Computed values

With HSE03, we obtain for a neutral Al vacancy in ScAlO3 in R3c (40-atom cell) a calculated width of the largest electronic gap close to E$_F$ of 4.659 eV, a calculated occupied-unoccupied gap of 0.948 eV, a total magnetic moment per cell of 3 μB and a largest local spin magnetic moment μ$_{spin}$ of 0.529 μB.
Experimentally, Al2O3 (phase not stated) has a mean surface energy of 0.905 J/m² (face). With SevenNet-l3i5 (machine-learned potential), we obtain for a θ-aluminium oxide(100) slab in C2/m (17.2 Å slab) a γ$_{surf}$ of 0.64 J/m2.
Calculations on a neutral Si vacancy (site 11 of 11) in GeSi11 in Cm (36-atom cell, Ge-rich) with DFT-LDA (remark: doubtful: it includes the strain energy of another functional's geometry) yield a defect formation energy of 3.52 eV.
With PBE0@PBE, we obtain for the (100) surface of AgBiSCl2 in Cmcm (6.0 Å film) a calculated smallest direct gap of 3.690 eV.
With DFT (PBE), we obtain for a neutral In vacancy (site 2 of 2) in Sc2In2AlN5 in R3m (40-atom cell) (remark: doubtful) a total magnetic moment per cell of 0.353 μB and a largest local spin magnetic moment μ$_{spin}$ of 0.231 μB.
With r2SCAN meta-GGA, we obtain for a cubic metallic rhodium(110) slab in Fm$\bar{3}$m (8.0 Å slab) (remark: doubtful: it includes the strain energy of another functional's geometry) a γ$_{surf}$ of 2.52 J/m2.
Calculations on an ultrathin sheet of hexagonal Ga$_2$SeS in P6$_3$mc (thickness 1 layer) with DFT-LDA (remark: doubtful) yield a conduction band minimum below the vacuum level of 3.98 eV.
With DFT (PBE), we obtain for Sn replacing Lu in rhombohedral lutetium orthoaluminate in R3m (1 in every 7 substituted) a largest local spin magnetic moment μ$_{spin}$ of 0.317 μB.
Calculations on monoclinic Al$_4$GeO$_8$ in C2/m with SevenNet-l3i5 (machine-learned potential) yield a Voigt–Reuss–Hill shear modulus of 93.48 GPa, a Young's modulus (Voigt–Reuss–Hill average) of 236.7 GPa, an isotropic Poisson ratio (VRH) of 0.266, a longitudinal wave velocity of the polycrystalline aggregate of 8.715 km s⁻¹, a shear sound speed (polycrystalline) of 4.921 km s⁻¹ and a θ$_D$^el of 751.2 K.
With DFT (PBE), we obtain for Mo replacing Ta in monoclinic TaNbO$_5$ in Pm (1 in every 4 substituted) a calculated width of the largest electronic gap close to E$_F$ of 1.397 eV and a calculated occupied-unoccupied gap of 0.061 eV.
Calculations on a cubic YSn$_3$(111) slab in Pm$\bar{3}$m (8.0 Å slab) with DFT-LDA yield a γ$_{surf}$ of 0.56 J/m2.
Calculations on a trigonal Cd$_3$Se$_2$Te(11$\bar{2}$0) slab in P3m1 (8.8 Å slab) with DFT (PBE) (remark: doubtful: it includes the strain energy of another functional's geometry) yield a γ$_{surf}$ of 0.28 J/m2.